Simulation summary

GGA-PBEsol run on Cl₃Cs (R3̄m) finished: elastic constant C13 = 1.69 GPa, elastic constant C33 = 40.04 GPa, elastic constant C44 = 3.22 GPa, Poisson's ratio (Hill average) = 0.294, longitudinal speed of sound in a polycrystal = 2.476 km/s, transverse speed of sound in a polycrystal = 1.337 km/s
rVV10 run on MgS₃Si (R3̄) finished: elastic constant C13 = 38.14 GPa, elastic constant C33 = 133.7 GPa, elastic constant C44 = 31.98 GPa, Poisson's ratio (Hill average) = 0.279